Simulation summary

| Formula | Space group | Theory | Result |
|---|---|---|---|
| Tl2HfI6 | Fm-3m | HSEsol | total magnetic moment per atom 0.00 Bohr magnetons per atom |
| Br4 Cl1 K1 Pd2 | Cc, No. 9 | r²SCAN+rVV10 | total magnetic moment per atom 0.00 Bohr magnetons per atom |
| Nb2AsTe2 | P-3m1 | r²SCAN+D4 | atomic volume 23.5 Å³/atom |
| Fe4 Mg1 Mo1 O8 | C2/m, No. 12 | r²SCAN+U | density 5.07 g/cm^3; energy above the lowest-energy combination of other phases 11 meV atom⁻¹ |
| B2 Re1 Sm1 | Pnma, No. 62 | DFT-r2SCAN | G 130.4 GPa; modulus of elasticity in tension 323 GPa |
| C14 TiMn2 | - | DFT-r2SCAN | maximum on-site magnetic moment 2.85 Bohr magnetons; μ0M 0.00 T; magnitude of the spin polarization at the Fermi level 0.0 %; ferromagnetic stabilization energy relative to the lowest competing magnetic order -134 meV per magnetic atom |
| MnCr2Se4 | Fd-3m | r²SCAN+rVV10 | formation energy -0.89 eV/atom |
| Ni1 O5 P1 V1 | C2/c, No. 15 | r²SCAN+U | atomic volume 10.9 Å³/atom |
| As1 K1 Zn1 | P63/mmc, No. 194 | HSEsol | total magnetic moment per atom 0.00 Bohr magnetons per atom |
| thorium nitride chloride (ThNCl) | P4/nmm, No. 129 | r²SCAN+rVV10 | density 8.10 g/cm^3; energy above the lowest-energy combination of other phases -327 meV atom⁻¹; cohesive energy of the solid 6.67 eV/atom |
| Ac1 As1 Cr1 F1 | P4/nmm, No. 129 | DFT-r2SCAN | atomic volume 19.9 Å³/atom |
| Al1 Cr1 Ni1 O4 | P21, No. 4 | r²SCAN+U | G 75 GPa; modulus of elasticity in tension 199 GPa |
| Au2 La1 Si2 Y1 | P-6m2, No. 187 | DFT-r2SCAN | total magnetic moment per atom 0.00 Bohr magnetons per atom |
| B1 P3 W5 | P63/mcm, No. 193 | DFT-PBE | total magnetic moment per atom 0.00 Bohr magnetons per atom |
| O8 P3 Rb1 | P1, No. 1 | DFT-r2SCAN | formation energy -2.24 eV/atom |
| ThZnAsN | P4/nmm | r²SCAN+D4 | density 8.59 g/cm^3; energy above the lowest-energy combination of other phases -173 meV atom⁻¹ |